DFT results

compound & system & functional & remark & smallest-magnitude principal value of the ¹⁷⁷Hf hyperfine tensor [MHz] & ¹⁷⁷Hf HFC principal value A$_{ii}$ (second largest in magnitude) [MHz] & ¹⁷⁷Hf HFC principal value A$_{ii}$ (greatest in magnitude) [MHz] \\
\hline
m-HfO$_{2}$ & Fe interstitial, charge -1, spin 1/2, about C1 symmetry, nucleus: Hf with 7 O at 2.10 to 2.26 Å and 1 Fe at 2.70 Å, 2.7 Å from the atom with the most spin & HSE06 & hardly checked against measurements for such a metal; the orbital term is left out, and may be large; the isotropic part lacks core polarization & -1.40 & -1.89 & -13.2 \\